| Formula | Symmetry | System | Theory | Remark | Result |
|---|---|---|---|---|---|
| Mg at the (114)[1-10] Σ9 STGB of fcc Rh | - | substituting for Rh, 0.82 solute atoms per nm² | PBEsol + Landauer transport | the same calculation in r2SCAN missed its lab check on pure metals' clean boundaries; may not be converged | solute-induced increase in specific grain boundary resistance 0.051 fΩ m²; resistance–area product (RA) 0.469 fΩ m²; average electron reflection coefficient 52.5 %; areal Landauer conductance 1.119 ×10¹⁵ S/m² |
| amorphous ternary oxide containing indium and gallium in a mole ratio of 1 to 1 | - | O atom (neighbours Ga at 1.82 Å (which has 4 O), Ga at 1.89 Å (4 O), In at 2.18 Å (6 O); 3.84 Å from the defect) at an O vacancy holding one H (charge +1; as H on metal; the missing O was bonded to 1 In and 2 Ga; nearest metals Ga at 1.6 Å, In at 2.2 Å, Ga at 2.8 Å, In at 3.4 Å and Ga at 3.6 Å) | HSE06 on r2SCAN geometries | such values missed their lab check; a learned potential made the glass; includes a lasting rearrangement of the glass | electric quadrupole coupling constant C_Q of the O-17 nucleus 3.90 MHz; EFG asymmetry parameter η 0.57 |
| N on O's site near the interface of SiO2 on Si(001) | - | 1.3 Å into the amorphous SiO2 from interface 2, at a site bonded to 2 Si | r²SCAN | one site in one model; includes a wider rearrangement of the stack; the same calculation in HSE06 missed its lab check | effective electron correlation energy, U_eff, of the defect in charge state 0 -0.71 eV |
| α-cristobalite SiO2(101) surface with 4.9 single silanol groups per nm² | - | band of the O-H stretch of hydrogen-bonded OH bonded to Si (the 2nd highest in wavenumber of 4 such; one mode per cell) at the reacting site before the step Si-O-H* + HfCl4 → Si-O-HfCl3* + HCl (earlier: SiCl4 binds at O-H and loses Cl as HCl, then H2O replaces the grafted group's Cl with OH, releasing HCl (three times)), 1.6 nm² cell | rev-vdW-DF2 | - | average length of the stretching bonds 0.987 angstrom |
| IrSi | Pnma | Cr migration by the vacancy mechanism, on Ir's site, paired with a vacancy of Ir, axes b < a < c | PBEsol on r2SCAN geometries | not checked against measurements | binding energy of the solute–vacancy pair (positive values mean binding) 0.11 eV |
| wurtzite GaN | - | substitutional As impurity at the N site next to a substitutional Mn impurity at the Ga site (AsN–MnGa), charge +1, spin 3/2, about Cs symmetry | HSE06 | - | total spin-up minus spin-down population of the As atoms -0.20 electrons; total spin-up minus spin-down population of the Ga atoms 0.07 electrons; total spin-up minus spin-down population of the Mn atoms 3.24 electrons; total spin-up minus spin-down population of the N atoms -0.11 electrons |
| (10-10) surface of fluorinated wurtzite-type ZnO, 11.9 F atoms/nm² | - | ligand transfer F* + Al(NMe2)3 → NMe2* + AlF(NMe2)2, which hands NMe2 to a top Zn atom (originally bonded to 4 F and 1 O), 1.34 nm² cell | rev-vdW-DF2//r2SCAN+rVV10 | r2SCAN+rVV10 missed its lab check on barriers; a lower path may exist; its electronic state is in doubt; the surface is metastable, as it has a lower form | activation energy from the adsorbed state 0.86 eV; ETS relative to the separated reactants -1.50 eV; reverse activation energy from the adsorbed products 0.99 eV |
| the reaction Hf(HBr)N* → HfN* + HBr* on Hf/N-terminated HfN(100) | - | - | rev-vdW-DF2 | freeing the products takes more than this barrier; a reactant or product has no intact minimum; further bonds break past the saddle | Hf-Br separation at the saddle point for the dissociating bond 3.34 angstrom; modulus of the imaginary harmonic frequency of the transition structure on a rigid slab 27 cm-1; Bader charge on the adsorbate in the transition state (net) -0.48 e; ZPE correction to Ea,fwd 0.04 eV |
| Co | P63/mmc | He in an interstitial site at an edge ⟨a⟩ dislocation on the prismatic plane, Burgers vector 1/3⟨11-20⟩, line along [0001], glide plane (1-100), one defect per 8.2 Å of line | RPBE | the same calculation in r2SCAN missed its lab check in other metals; an electronic state is unsure | defect–dislocation binding energy, positive for attraction 1.56 eV |
| fully NH-covered TiN(111), with NH on the N sites that continue the bulk lattice | - | surface Ti atom (bonded to 3 N, and to 2 F of the adsorbate; 0.9 Å above the adsorbate-free surface's top heavy atom) beside reacted SF6 (split into F4S (with no bond to the surface) and 2 × F (on Ti)), coverage 1.08 per nm² | RPBE ΔSCF on r2SCAN+rVV10 geometries | its lab check passed, but had no case like this; an idealized termination; other products may be lower | Ti 2p3/2 core-level shift with respect to the substrate line 1.29 eV |
| Si (Fd-3m) doped with 0.781 at.% substitutional O (3.9×10²⁰ cm⁻³) | - | periodic array of neutral dopants, at the undoped r2SCAN lattice, site symmetry mm2, no spin-orbit coupling | r²SCAN | not checked against measurements | Ev(doped) − Ev(undoped) for the lowest sublevel of the split edge -0.067 eV; spectral weight of the lowest VBM-derived level 58 %; energy of the second-lowest VBM-derived level in the doped crystal relative to the undoped VBM 0.013 eV; SW of the 2nd-lowest VBM sublevel 32 % |
| 4H-polytype SiC(0001) with every topmost Si atom bearing one OH | - | ordered monolayer of the silanetriol C12H12O3Si (O-H* + R-Si(OH)3 → O-Si(OH)2R* + H2O, R = biphenyl-4-yl), 4.07 molecules per nm², 2 per cell | rev-vdW-DF2 | not checked against measurements; on the hexagonally stacked one of this polytype's two terraces; the silanes aren't cross-linked | ΔE_rxn per molecule (vs uncoated surface + gas, negative if favourable) -0.73 eV; reaction energy per unit area relative to the uncoated surface and gas-phase molecules (negative = favorable) -3.0 eV/nm² |
| amorphous ternary oxide containing gallium and zinc in a mole ratio of 5 to 1 | - | O atom (bonded to 3 Ga; 3.22 Å from the defect) at an O vacancy (charge +2; the missing O was bonded to 3 Ga; nearest metals Ga at 2.0 Å, Ga at 2.1 Å, Ga at 2.7 Å, Ga at 2.9 Å and Ga at 3.3 Å) | HSE06 on r2SCAN geometries | such values missed their lab check; a learned potential made the glass; includes a lasting rearrangement of the glass | electric quadrupole coupling constant C_Q of the O-17 nucleus 5.90 MHz |
| gaseous Ru(CO)3(py) | - | name: tricarbonyl(pyridine)ruthenium | binary-encounter-Bethe (BEB) theory on G0W0 levels//ωB97X-D3(BJ) | not checked against measurements | peak value of the total electron ionisation cross-section Q_ion 29.6 Å²; electron kinetic energy at the ionisation cross-section peak (E_peak) 80 eV |
| gaseous TaCl4(NC4H8) | - | name: tetrachloro(pyrrolidino)tantalum | binary-encounter-Bethe (BEB) theory on G0W0 levels//ωB97X-D3(BJ) | not checked against measurements | total electron-impact ionization cross section at 10 eV 0.0181 Å²; total electron-impact ionization cross section at 12 eV 0.745 Å²; total electron-impact ionization cross section at 15 eV 4.51 Å²; total electron-impact ionization cross section at 20 eV 11.9 Å²; total electron-impact ionization cross section at 30 eV 21.9 Å²; total electron-impact ionization cross section at 50 eV 29.8 Å² |
| bixbyite In2O3 | - | substitutional Ge impurity at the In site next to a substitutional Mg impurity at the In site (GeIn–MgIn), in its lowest form at each charge | HSE06 | not checked against measurements | ΔEf (q = 0) at a hydrostatic volume change ΔV/V0 = -1.5% -247 meV; ΔEf (q = 0) at a hydrostatic volume change ΔV/V0 = +1.5% 230 meV; strain-induced change in formation energy of the defect in charge state 0, most favourable orientation, (001) biaxial strain of -2% -342 meV; strain-induced change in formation energy of the defect in charge state 0, most favourable orientation, (001) biaxial strain of +2% 291 meV; ΔE_form (-1% strain, uniaxial stress ∥ [110], q = 0, most stable orientation) -83 meV; ΔE_form (+1% strain, uniaxial stress ∥ [110], q = 0, most stable orientation) 30 meV |
| HfZrO4 | Pc | substitutional W impurity at the Hf site (WHf), polar orthorhombic phase, Hf and Zr in alternate (001) planes, charge -2, spin 1, about C1 symmetry, nucleus: O with 2 Zr at 2.12 to 2.24 Å, 1 W at 2.18 Å and 1 Hf at 2.24 Å, 2.18 Å from the atom with the most spin | r2SCAN on HSE06 geometries | this charge is never the stable one; the sign means little, as η is near 1 | eQV_zz/h at the ¹⁷O nucleus 1.37 MHz |
| (100)-oriented HfF4 surface | - | ligand transfer F* + TiCl4 → Cl* + TiFCl3, which hands Cl to a top Hf atom (originally bonded to 6 F; already with 1 Cl in place of as many F), 1.52 nm² cell | HSE06-D3(BJ)//r2SCAN+rVV10 | not checked against measurements | most strongly bound state energy found, relative to the isolated reactants -0.80 eV; energy change from the most tightly bound state found to the separated products 1.05 eV |
| α-AlF3(01-12) carrying one AlF3 adspecies | - | ligand transfer F* + BCl3 → Cl* + BFCl2, which hands Cl to the added Al atom (originally bonded to 5 F; already with 1 Cl in place of as many F), 1.92 nm² cell | transition-state theory on ωB97M-V//r2SCAN+rVV10 | r2SCAN+rVV10 missed its lab check on barriers; a higher saddle may lie on the way; the barrier may be largely the molecule's release from another site; the saddle may be that of another motion | log10 of the rate in s⁻¹ at which a free site reacts over the barrier with the gas at 1 Torr, 250 °C -1.4; log10 of the rate in s⁻¹ at which a free site reacts over the barrier with the gas at 1 Torr, 350 °C -0.8; log10 k (k in s⁻¹) at 150 °C, starting from the adsorbed state -2.1; log10 k (k in s⁻¹) at 250 °C, starting from the adsorbed state 1.0; log10 k (k in s⁻¹) at 350 °C, starting from the adsorbed state 3.1 |
| Ni(tmeda) adsorbed on Si-terminated NiSi2(111) precovered with 15.6 Ni per nm² | - | 1.15 nm² cell, tmeda: tetramethylethylenediamine | rev-vdW-DF2 | - | total net Bader charge summed over the adsorbate atoms 0.25 e; adsorption-induced work function change -1.75 eV; maximum harmonic vibrational wavenumber of the adsorbate 3052 cm-1 |
| non-crystalline In–Ga–Zn oxide with [In]:[Ga]:[Zn] = 2:1:3 | - | O atom (bonded to 2 In, 1 Ga and 1 Zn; 3.83 Å from the defect) at interstitial H (charge -1; as H on metal; nearest metals Zn at 1.6 Å, In at 1.9 Å, Zn at 2.4 Å, Zn at 2.5 Å and Ga at 2.9 Å) | r²SCAN | such values missed their lab check; a learned potential made the glass; usually not the lowest form at this charge | electric quadrupole coupling constant C_Q of the O-17 nucleus 3.48 MHz; EFG asymmetry parameter η 0.55 |
| β-Si3N4(0001) with 6.0 NH2 and 6.0 NH per nm² | - | band of the antisymmetric Si-N stretch of NH bonded to two Si (one mode per cell) at the reacting site after the step N-H* + MoF6 → N-MoF5* + HF, 1.5 nm² cell | rev-vdW-DF2 | not checked against measurements; other bonds also changed, which the equation doesn't show; the product may have lower forms; less sure, as it couples to atoms that were held | infrared intensity per cell for polarization perpendicular to the surface 2.9 km/mol |
| HCOOH adsorbed on the MeCp-precovered Ir(211) surface (1.6 MeCp/nm²) | - | 1.82 nm² cell | rev-vdW-DF2 | this method missed its lab check on clean surfaces; the clean surface's cell may differ in width | E_ads − E_ads(clean surface), positive if weaker 0.03 eV |
| the gas-phase ligand exchange TaH2Cl3 + AlH3 → TaH3Cl2 + AlH2Cl | - | - | ωB97M-V//ωB97X-D3(BJ) | not checked against measurements | 298 K reaction enthalpy -18.6 kJ mol⁻¹; ΔGr at 1 bar and 100 °C -26.9 kJ mol⁻¹; ΔGr at 1 bar and 200 °C -29.4 kJ mol⁻¹; ΔGr at 1 bar and 300 °C -31.9 kJ mol⁻¹; ΔGr at 1 bar and 400 °C -34.5 kJ mol⁻¹ |
| non-crystalline In–Ga–Zn oxide with [In]:[Ga]:[Zn] = 5:1:3 | - | O atom (bonded to 2 In and 2 Zn; 3.39 Å from the defect) at an O vacancy holding two H (charge 0; as two H on metals; the missing O was bonded to 2 In, 1 Ga and 1 Zn; nearest metals Zn at 2.1 Å, Ga at 2.1 Å, In at 2.2 Å, In at 2.3 Å and In at 3.4 Å) | r²SCAN | such values missed their lab check; a learned potential made the glass | electric quadrupole coupling constant C_Q of the O-17 nucleus -2.01 MHz; EFG asymmetry parameter η 0.26 |
| diamond cubic Si | Fd-3m | S on Si's site next to Zn on Si's site, charge +1, spin 1/2, about Cs symmetry, nucleus: Si with 4 Si at 2.35 to 2.36 Å, 3.81 Å from the atom with the most spin, mean of 2 alike, the higher in isotropic coupling's size of 2 such | r2SCAN on HSE06 geometries | probably depends on the cell's size; the isotropic part lacks core polarization | Fermi-contact hyperfine coupling a for silicon-29 -7.10 MHz; ²⁹Si dipolar hyperfine coupling T (A∥ = a_iso + 2T) -2.77 MHz |
| nickel interstitial in amorphous LaAlO3 | - | mean over cells' lowest sites | DD-PBE0 on r2SCAN geometries | not checked against measurements; a learned potential made the glass; charge or spin leaves the guest in some cells | acceptor ionization energy (−/0) 5.15 eV |
| amorphous In-Ga-Zn oxide (In:Ga:Zn = 1:3:6) | - | Zn atom (bonded to 3 O at 1.85 to 1.90 Å), defect-free, quenched sample 8 | r²SCAN | such values missed their lab check; a learned potential made the glass | ⁶⁷Zn quadrupole coupling constant (C_Q) 59.1 MHz; EFG asymmetry parameter η 0.14 |
| germanium-doped α-Ga2O3 (R-3c), 6.25% Ga-site substitution, 2.6×10²¹ cm⁻³ | - | periodic array of neutral dopants, at the undoped r2SCAN lattice, no spin-orbit coupling | r²SCAN | not checked against measurements | dopant scattering strength for electrons 1.91 eV from the band edge at scattering vector 0.86 Å⁻¹, as rms matrix element times cell volume 68 eV Å³ |
| OH-terminated m-ZrO2(-111) (4.5 bridging OH nm⁻²) | - | surface O atom (bonded to Zr, and to Zr of the adsorbate; accepting an H bond from O; 0.4 Å above the adsorbate-free surface's top heavy atom) beside the adsorbed product of the step O-Zr(C5H5)(NMe2)2* → O-ZrH(C5H5)(NMe2)* + MeN=CH2 (earlier: ZrCp(NMe2)3 binds at O-H and loses NMe2 as HNMe2), coverage 0.75 per nm² | PBEsol ΔSCF on r2SCAN+rVV10 geometries | its lab check passed, but had no case like this; the product may have lower forms | BE(O 1s) relative to E_vac of the surface prior to adsorption (single-line experimental calibration) 534.44 eV; O 1s core-level shift with respect to the substrate line -0.39 eV |
| Si-O scission by H3PO4(aq) in Si(OH)3-OTi(OH)3 (Ti silicate cluster) | - | 3 further explicit waters, etchant at 1 mol/L, associative path | ωB97M-V/C-PCM//B3LYP-D4 | this method missed its lab check; the change with temperature is unreliable; the metal has fewer neighbors than in many solids, so may react far more easily than its film; the metal may hold too few waters; forms with a further bridge, which can be much lower, were left out | common logarithm of the transition-state theory (TST) rate per bond per second in 1 molar etchant at 80 °C 3.2; common logarithm of the transition-state theory (TST) rate per bond per second in 1 molar etchant at 160 °C 4.0 |
| GaAlAs2 (P-4m2) with Be on 12.5% of the Ga sites (1.4×10²¹ cm⁻³) | - | ordered alloy, periodic array of neutral dopants, at the undoped r2SCAN lattice, no spin-orbit coupling | LAK on r2SCAN geometries | the same calculation in HSE06 missed its lab check | computed Eg(charged) − Eg(neutral) for the undoped host with as many holes in jellium 0.018 eV; upward shift of the absorption onset energy (pristine host, same hole density, uniform neutralising background) 0.340 eV; conductivity effective mass of the undoped host with an equal hole concentration in jellium 0.529 mₑ; unscreened free-carrier plasma energy of the dopant-free host under p-type jellium doping to the same carrier concentration 1.89 eV |